Calculated properties

crystal & theory & remark & r(Al–N) within the adsorbate [Å] & r(C–N) within the adsorbate [Å] \\
\hline
Al(N(CH3)2)(EtCp) adsorbed on Al/Ru-terminated RuAl(110) & rev-vdW-DF2 & an adsorbate's ring lies on the surface, and has nearly left its metal; some starts fell apart, so it may be short-lived & 1.90 & 1.47 \\